DFT results

Formula; Symmetry; Functional; Result
TaW2MoCo2; Fmm2; SevenNet-l3i5 (machine-learned potential); "shear modulus (Hill average) 67.30 GPa; Young's modulus (Hill average) 186.1 GPa; Poisson's ratio (Hill average) 0.383; longitudinal speed of sound in a polycrystal 4.930 km/s; transverse speed of sound in a polycrystal 2.150 km/s; elastic Debye temperature 296.5 K"
ordered AlP0.8Sb0.2; R3m; PET-OMAD-S (machine-learned potential); "shear modulus (Hill average) 35.88 GPa; Young's modulus (Hill average) 92.74 GPa; elastic constant C11 125.1 GPa; elastic constant C12 53.16 GPa; elastic constant C13 41.88 GPa; elastic constant C33 146.7 GPa"